formula & space group & theory & result \\
\hline
CaRb2Se4U & P2/m & r2SCAN+rVV10 & average volume of rubidium atoms by Bader partitioning 28.6 Å3; average volume of calcium atoms by Bader partitioning 14.1 Å3; average volume of uranium atoms by Bader partitioning 21.3 Å3; average volume of selenium atoms by Bader partitioning 39.1 Å3 \\
CaZrPt2As2 & P63/mmc & DFT-r2SCAN & average volume of calcium atoms by Bader partitioning 13.6 Å3; average volume of zirconium atoms by Bader partitioning 13.3 Å3; average volume of platinum atoms by Bader partitioning 23.4 Å3; average volume of arsenic atoms by Bader partitioning 22.4 Å3 \\
ordered Rb1.5Li0.5CeSe3 & C2/m & r2SCAN+rVV10 & average volume of rubidium atoms by Bader partitioning 28.5 Å3; average volume of lithium atoms by Bader partitioning 4.5 Å3; average volume of cerium atoms by Bader partitioning 19.7 Å3; average volume of selenium atoms by Bader partitioning 39.8 Å3 \\
GaLuO3 & P6_3/mmc & DFT-r2SCAN & average volume of lutetium atoms by Bader partitioning 11.5 Å3; average volume of gallium atoms by Bader partitioning 8.3 Å3; average volume of oxygen atoms by Bader partitioning 13.3 Å3 \\
TlBaTeBr & R-3m & r2SCAN+rVV10 & average volume of thallium atoms by Bader partitioning 37.1 Å3; average volume of barium atoms by Bader partitioning 28.4 Å3; average volume of tellurium atoms by Bader partitioning 51.1 Å3; average volume of bromine atoms by Bader partitioning 39.4 Å3 \\
Co2Sc2Ti3 & C2/m & DFT-r2SCAN & average volume of scandium atoms by Bader partitioning 12.9 Å3; average volume of titanium atoms by Bader partitioning 15.3 Å3; average volume of cobalt atoms by Bader partitioning 23.2 Å3 \\
GaGeMn2 & I4mm & DFT-r2SCAN & average volume of manganese atoms by Bader partitioning 12.9 Å3; average volume of gallium atoms by Bader partitioning 17.4 Å3; average volume of germanium atoms by Bader partitioning 19.4 Å3 \\
Br4Cl2IrK2 & C2/m & r2SCAN+rVV10 & average volume of potassium atoms by Bader partitioning 21.1 Å3; average volume of iridium atoms by Bader partitioning 15.2 Å3; average volume of bromine atoms by Bader partitioning 34.0 Å3; average volume of chlorine atoms by Bader partitioning 28.3 Å3 \\
Ba4Pd5As5 & Cmcm & DFT-r2SCAN & average volume of barium atoms by Bader partitioning 25.7 Å3; average volume of palladium atoms by Bader partitioning 22.7 Å3; average volume of arsenic atoms by Bader partitioning 24.3 Å3 \\
GeRu6Ta5 & Immm & DFT-r2SCAN & average volume of tantalum atoms by Bader partitioning 13.3 Å3; average volume of ruthenium atoms by Bader partitioning 17.4 Å3; average volume of germanium atoms by Bader partitioning 13.3 Å3 \\
In4PtY5 & P4/mmm & DFT-r2SCAN & average volume of yttrium atoms by Bader partitioning 17.7 Å3; average volume of platinum atoms by Bader partitioning 29.6 Å3; average volume of indium atoms by Bader partitioning 34.1 Å3 \\
Ag2Sc3Zn7 & R-3m & DFT-r2SCAN & average volume of scandium atoms by Bader partitioning 12.7 Å3; average volume of silver atoms by Bader partitioning 20.1 Å3; average volume of zinc atoms by Bader partitioning 17.5 Å3 \\
O5Os2 & C2/c & DFT-r2SCAN & average volume of osmium atoms by Bader partitioning 10.7 Å3; average volume of oxygen atoms by Bader partitioning 10.9 Å3 \\
Ag3Br2F6Sb & C2/m & DFT-r2SCAN & average volume of silver atoms by Bader partitioning 22.3 Å3; average volume of antimony atoms by Bader partitioning 8.2 Å3; average volume of bromine atoms by Bader partitioning 32.2 Å3; average volume of fluorine atoms by Bader partitioning 14.9 Å3 \\
C8H8ClNO6 & P-1 & r2SCAN+rVV10 & average volume of carbon atoms by Bader partitioning 9.6 Å3; average volume of hydrogen atoms by Bader partitioning 4.5 Å3; average volume of oxygen atoms by Bader partitioning 16.6 Å3; average volume of nitrogen atoms by Bader partitioning 13.2 Å3; average volume of chlorine atoms by Bader partitioning 5.4 Å3 \\
Rb3Mg2SnBr9 & P-3m1 & r2SCAN+rVV10 & average volume of rubidium atoms by Bader partitioning 31.3 Å3; average volume of magnesium atoms by Bader partitioning 5.9 Å3; average volume of tin atoms by Bader partitioning 21.2 Å3; average volume of bromine atoms by Bader partitioning 39.9 Å3 \\
Li2La3CmSb2O12 & P1 & DFT-r2SCAN & average volume of lithium atoms by Bader partitioning 3.1 Å3; average volume of lanthanum atoms by Bader partitioning 17.9 Å3; mean Bader volume per curium atom 17.0 Å3; average volume of antimony atoms by Bader partitioning 8.6 Å3; average volume of oxygen atoms by Bader partitioning 13.5 Å3 \\
Ga3Ni4Sr2 & Cmce & DFT-r2SCAN & average volume of strontium atoms by Bader partitioning 17.1 Å3; average volume of nickel atoms by Bader partitioning 16.4 Å3; average volume of gallium atoms by Bader partitioning 17.4 Å3 \\
BiIrZn & I4/mmm & DFT-r2SCAN & average volume of iridium atoms by Bader partitioning 21.3 Å3; average volume of zinc atoms by Bader partitioning 12.3 Å3; average volume of bismuth atoms by Bader partitioning 23.1 Å3 \\
LaNi8Si3 & C2/c & DFT-r2SCAN & average volume of lanthanum atoms by Bader partitioning 18.5 Å3; average volume of nickel atoms by Bader partitioning 11.8 Å3; average volume of silicon atoms by Bader partitioning 12.1 Å3 \\
CaK3Np2O9 & P3m1 & r2SCAN+U & average volume of potassium atoms by Bader partitioning 18.6 Å3; average volume of calcium atoms by Bader partitioning 11.6 Å3; average volume of neptunium atoms by Bader partitioning 13.6 Å3; average volume of oxygen atoms by Bader partitioning 15.5 Å3 \\
O7P2Rb4 & P6_3/mmc & DFT-r2SCAN & average volume of rubidium atoms by Bader partitioning 26.1 Å3; average volume of phosphorus atoms by Bader partitioning 2.9 Å3; average volume of oxygen atoms by Bader partitioning 18.1 Å3 \\
BiGdO3 & R-3 & DFT-r2SCAN & average volume of gadolinium atoms by Bader partitioning 15.4 Å3; average volume of bismuth atoms by Bader partitioning 19.8 Å3; average volume of oxygen atoms by Bader partitioning 14.7 Å3 \\
Cr3NNb3 & Fd-3m & DFT-r2SCAN & average volume of niobium atoms by Bader partitioning 14.6 Å3; average volume of chromium atoms by Bader partitioning 13.4 Å3; average volume of nitrogen atoms by Bader partitioning 10.0 Å3 \\